Simulation summary

compound, space group, theory, remark, alloy formation enthalpy from the Amm2 parent compounds MgZn3O4 and MgCd3O4 [meV per atom]
ordered Mg0.25Zn0.25Cd0.5O, Amm2, DFT-PBE, doubtful: it includes the strain energy of another functional's geometry, 3.973